First-principles data

[r²SCAN+rVV10] the 180° domain wall on (110) in polar orthorhombic (Pca21) Hf0.5Zr0.5O2, with the tetragonal pattern kept and the polar layers in register, cations ordered in planes that alternate along a: mean Zr bond length inside a domain = 2.159 Å, mean Hf bond length inside a domain = 2.144 Å, mean bond distance around Zr atoms at the domain wall = 2.185 Å, mean bond distance around Hf atoms at the domain wall = 2.172 Å, ⟨d(Hf)⟩, saddle point of wall motion = 2.189 Å, ⟨d(Zr)⟩, saddle point of wall motion = 2.202 Å
[r²SCAN+rVV10] 180° domain wall on the (010) plane of Pca2_1 Zr0.821Ti0.179O2, with the tetragonal pattern reversed and the polar layers in register, which is locally Pbca, one random arrangement of 168 sites: mean Zr bond length inside a domain = 2.161 Å, mean Ti bond length inside a domain = 2.033 Å, mean bond distance around Zr atoms at the domain wall = 2.159 Å